At the vdW-DF2 level, HfTiZr2Ta4Ge4 (space group P4mm) (2 + 2 superlattice) shows a calculated energy band gap of 0.00 eV.
According to HSE12s, monoclinic SSe2TeZr8 (space group Cm, no. 8) ((1+1) SL) has a calculated energy band gap of 0.00 eV.
As measured, GeY (Cmcm) has a band gap of 0 eV (metallic, no gap). At the mBEEF level, CrB-type GeY shows a calculated energy band gap of 0.00 eV.
According to DD-r2SCANH, triclinic CaGeMgN4Si (space group P1, no. 1) ((2+2) SL) has a calculated energy band gap of 4.93 eV.
Experiment gives GeMo3 (Pm-3n) a band gap of 0 eV (A15, a metal, no gap). At the LAK level, A15 GeMo3 (space group Pm-3n, no. 223) shows a calculated energy band gap of 0.00 eV.
At the PBEsol level, monoclinic CNTaTi (space group C2/m, no. 12) shows a calculated energy band gap of 0.00 eV.
At the HISS level, tetragonal Fe2Ni2TaZn (space group P-4m2, no. 115) ((2+2) SL) shows a calculated energy band gap of 0.00 eV.
At the r2SCAN-L level, tetragonal AgHf (space group P4/nmm, no. 129) shows a calculated energy band gap of 0.00 eV.
According to r2SCAN, tetragonal AlGaNiPtZr8 (space group P422, no. 89) ((1+1) SL) has a calculated energy band gap of 0.00 eV.
According to r2SCAN+SOC, orthorhombic Si3Y (space group Cmcm, no. 63) has a calculated energy band gap of 0.00 eV.
According to HSE06, orthorhombic GeMg2O6Si (space group Amm2, no. 38) ((2+2) SL) has a calculated energy band gap of 5.51 eV.
At the LDA level, a 2D slab of PSi (180°-twisted bilayer, P-on-Si stacking) shows a calculated energy band gap of 0.74 eV.